Simulation summary

Within rev-vdW-DF2, an ordered monolayer of the sulfonic acid C8H18O3S (R-SO3H → RSO3* + H*, R = octyl, H* on a surface anion) on bare tetragonal SrTiO3(001), TiO2-ended (3.3 × 10¹⁴ molecules/cm², 1 per cell) (remark: this kind of calculation missed its lab check) is found to have a monolayer thickness (from the uncoated surface's top atom to the molecules', not counting H) of 8.7 Å.
Within r2SCAN meta-GGA, Ti on Si's site next to a vacancy of Si in 4H-SiC in P63mc (on the hexagonal site of Si and the quasi-cubic site of Si, net spin 2 μB at charge 0 and 3 μB at charge -1, in a metastable form at charge 0) (remark: the same atoms are lower as another defect; may be a broken-symmetry spin state; the spin is unsure; the pair isn't bound at some charges; this method missed its lab check) is found to have a transition level above valence band (0/-1) of 0.63 eV and a transition level below conduction band (0/-1) of 1.97 eV.
Within HSE06 on r2SCAN+rVV10 geometries, (Ca, Hf)-codoped w-Al0.67Sc0.33N with Ca on 4.17% and Hf on 4.17% of cation sites (σ = 0, Al28Sc16Hf2Ca2N48 SQS (one configuration), homogeneous P reversal, wurtzite → h-BN-like → inverted wurtzite) is found to have a calculated band gap (at the transition state) of 2.68 eV.
Within PBEsol on HSE06 geometries, Lu on Hf's site next to Ta on Hf's site in monoclinic HfO2 in P21/c (charge -1, spin 1/2, about C1 symmetry, nucleus: Ta with 7 O at 2.00 to 2.24 Å, part of the defect and with the most spin) (remark: transition-metal guests' couplings missed their lab check; the orbital term is left out, and may be large; the isotropic part lacks core polarization) is found to have an axial ¹⁸¹Ta hyperfine coupling b (A∥ = a + 2b) of -61.4 MHz.
Within DFT (PBEsol), S on Si's site near Si on Ti's site in orthorhombic TiSi2 in Fddd, No. 70 (a < b < c) (remark: not checked against measurements) is found to have a formation energy relative to that of off-center S on Ti's site of -0.38 eV.
Within r2SCAN+rVV10, an isolated Al adatom on Rh(100) (remark: this method missed its lab check on metal adatoms; the program warned about an electronic state) is found to have an adsorption energy from the free atom (negative if bound) of -5.533 eV.
An In atom (bonded to 4 O; 3.96 Å from the defect) at an O vacancy with one H 3.2 Å away (charge -1; as H on metal; the missing O was bonded to 4 In; the metals nearest to the vacant site are In at 1.8 Å, In at 1.8 Å, In at 2.4 Å, In at 3.8 Å and In at 3.8 Å) in a-In-Ga-O (cation ratio In:Ga = 3:1) was studied in r2SCAN meta-GGA (remark: not checked against measurements; a learned potential made the glass; metals trap two of the electrons, and in HSE06 such forms are almost never as stable as charge +1; without the cell's charged background, about 0.2 eV higher per unit of positive charge; with the core hole its sign may differ), where its initial-state In 1s binding-energy shift (relative to its element's mean in the defect-free film) equals -0.05 eV and its initial-state In 1s binding-energy shift (relative to the same atom without the defect) equals -0.29 eV.
A W atom (in F4W; bonded to 4 F, and to Co of the surface) of the adsorbed product of the step WF5* → WF4* + F* (earlier: WF6 dissociates at its bond to F) on adsorbate-free Co (0001) facet (areal coverage of 1.19 per square nanometer) was studied in r2SCAN ΔSCF on r2SCAN+rVV10 geometries (remark: not checked against measurements; the product may have lower forms; less sure for a transition metal in a compound), where its core-level W 4f7/2 binding-energy shift (relative to W bonded to 6 F in gaseous WF6, after adding the adsorbate-free surface's work function) equals -7.36 eV, its initial-state part of the W 4f7/2 shift (relative to W bonded to 6 F in gaseous WF6, after adding the adsorbate-free surface's work function) equals -2.71 eV and its final-state (screening) part of the W 4f7/2 shift (relative to W bonded to 6 F in gaseous WF6, after adding the adsorbate-free surface's work function) equals -4.65 eV.
Within r2SCAN+rVV10, the band of the antisymmetric Si-C stretch of CH3 bonded to Si (mixed with the motion of the slab's own bonds; rock of CH3 bonded to Si; 2 modes per cell) at the reacting site before the step O-SiMe3* + AlMe3 → O-AlMe2* + SiMe4 (earlier: SiMe3(NMe2) binds at O-H and loses NMe2 as HNMe2) on Q³ α-cristobalite SiO2(101) surface (4.9 SiOH nm⁻²) (cell area 1.6 nm²) (remark: not checked against measurements; less sure, as it couples to atoms that were held) is found to have an infrared intensity (per cell, field normal to the surface) of 0.4 km/mol.
Within PBEsol on rescaled r2SCAN geometries, an isolated 0.8 nm thick (11-20) slab of trigonal Ni2Al3 in P-3m1, No. 164 (at 300 K, for charge transport in the [0001] direction in a slab of 4 atomic planes) (remark: not checked against measurements) is found to have a ballistic conductance per width (Fermi level shifted by -0.2 eV) of 7.24 G₀/nm, a ballistic conductance per width (Fermi level shifted by -0.1 eV) of 6.60 G₀/nm, a ballistic conductance per width (Fermi level shifted by +0.1 eV) of 6.87 G₀/nm and a ballistic conductance per width (Fermi level shifted by +0.2 eV) of 6.77 G₀/nm.
An O atom (bonded to 1 In, 1 Ga and 2 Zn; 3.22 Å from the defect) at an O vacancy (charge 0; the missing O was bonded to 2 Ga and 2 Zn; nearest metals Ga at 1.5 Å, Ga at 1.6 Å, Zn at 2.5 Å, Zn at 2.8 Å and Zn at 3.3 Å) in amorphous InGaZnO_x (In/Ga/Zn molar ratio 1/1/4) was studied in LAK on r2SCAN geometries (remark: such values missed their lab check; a learned potential made the glass; includes a lasting rearrangement of the glass), where its quadrupole coupling C_Q of ¹⁷O equals -2.71 MHz.
Within B3LYP-D4/C-PCM, the second transition state in the aqueous cleavage of the Si-C bond of Si(OH)3-C6H5 (a cluster model of a low-k film, as made or after a plasma) by OH⁻ (3 further explicit waters, etchant at 1 mol/L, associative path; at this point: Si-C breaks and H transfer) is found to have a Si-C distance (bond to the leaving group) of 2.718 Å and a magnitude of the imaginary frequency of 272 cm-1.